Calculated properties

When oxygen-vacancy–hydrogen complex near the interface of an amorphous Al<sub>2</sub>O<sub>3</sub> film on amorphous SiO<sub>2</sub> (depth in a-Al<sub>2</sub>O<sub>3</sub> = 1.2 Å, relative to interface 2) is calculated with hybrid DFT (HSE06) (remark: one site in one model; a lower structure may be missing; not checked against measurements), the binding energy (positive if bound) relative to interstitial H 4.3 Å into the amorphous SiO2 (Fermi level at mid-gap of amorphous Al2O3) is 0.35 eV.